When a (110) film of NiAl (≈10 Å thick, Al → Fe substitution at the outermost Al sites) is calculated with DFT-PBEsol, the net magnetic moment μ is 0.7 μB/atom.
We ran DFT-PBEsol on the (1 0 0) surface plane of Fe2AlB2 MAB phase (7.2 Å thick layer) and found that its net magnetic moment μ is 0.4 μB/atom.
When a sheet of brucite-type H2FeO2 (1-layer) is calculated with LDA+U (remark: doubtful), the net magnetic moment μ is 0.8 μB/atom.
We ran DFT (LDA) on ordered FeGe0.5Si0.5 (space group P21) and found that its net magnetic moment μ is 0.5 μB/atom. Experiment gives FeGe0.5Si0.5 (alloy, cubic FeSi type, P213) a saturation moment per atom of 0.1 μB (polycrystal, 5 K, spontaneous moment, SQUID magnetometry).
When a sheet of VSe2 (space group P-3m1) (4 layers) is calculated with vdW-DF-cx, the net magnetic moment μ is 0.1 μB/atom.
When NiO8ICl (space group R3) is calculated with rVV10, the net magnetic moment μ is 0.2 μB/atom.
When a (110) film of TiAl (~8 Å slab cut parallel to {100} of the cubic parent structure, with Ga occupying the outermost Al sites) is calculated with DFT-PBE, the net magnetic moment μ is 0.1 μB/atom.
When a (100) film of Fe2Co4Ni (roughly 10 angstroms thick, using the ordered phase's crystallographic axes, outermost cobalt atoms replaced by platinum) is calculated with DFT-PBE, the net magnetic moment μ is 1.6 μB/atom.
We ran DFT (r2SCAN) on Ru2Rh4CoPtAl8 (space group I4mm) and found that its net magnetic moment μ is 0.1 μB/atom.
We ran PBE+U on a sheet of GeCrTe3 and found that its net magnetic moment μ is 0.6 μB/atom.
When the (1 1 0) surface plane of CsCl-type CoFe (7.9 Å thick layer) is calculated with DFT-PBE, the net magnetic moment μ is 2.2 μB/atom.
When a sheet of CdCl2-type NiCl2 (3-layer-thick film) is calculated with PBE+D3(BJ), the net magnetic moment μ is 0.7 μB/atom.
When a sheet of CrOCl (space group Pmmn) (2-layer-thick film) is calculated with hybrid DFT (HSE06), the net magnetic moment μ is 1.0 μB/atom.
When the (0 0 1) surface plane of Fe (space group Fm-3m) (8.5 Å thick layer) is calculated with DFT (r2SCAN), the net magnetic moment μ is 2.8 μB/atom.
We ran DFT (r2SCAN) on a sheet of GeCr2SiTe6 (space group R3) (2-layer-thick film) and found that its net magnetic moment μ is 0.6 μB/atom.
When Mn2AlSb (space group P21) is calculated with DFT (r2SCAN), the net magnetic moment μ is 1.3 μB/atom.
When the (1 1 0) surface plane of NiCu (space group Pm-3m) (5.9 Å thick layer) is calculated with DFT-PBEsol (remark: doubtful), the net magnetic moment μ is 0.0 μB/atom.
We ran DFT (r2SCAN) on a (001) film of NiFe (about 8 Å thick ({311} on the underlying cubic axes), with Ru for the outermost Fe) and found that its net magnetic moment μ is 1.4 μB/atom.
When CrAlO2Cl2 (space group Pmm2) is calculated with LDA+U, the net magnetic moment μ is 0.5 μB/atom.
When a (10-10) film of PdCrSb2 (≈7 Å thick, Sb → Si substitution at the outermost Sb sites) is calculated with DFT-PBE, the net magnetic moment μ is 0.8 μB/atom.
When a (111) film of Co (approximately 8 Å thick) is calculated with DFT-PBEsol, the net magnetic moment μ is 1.7 μB/atom.
We ran rev-vdW-DF2 on a (001) film of VPt2 (about 13 Å thick, with Ni for the outermost Pt) and found that its net magnetic moment μ is 0.1 μB/atom.
When the (001) surface of MnFe2CoNi2 (space group P2/m) (12.2 Å film) is calculated with WC, the net magnetic moment μ is 2.0 μB/atom.
When a sheet of MnBi2S2Te2 (space group R3m) (2 layers) is calculated with DFT (LDA), the net magnetic moment μ is 0.7 μB/atom.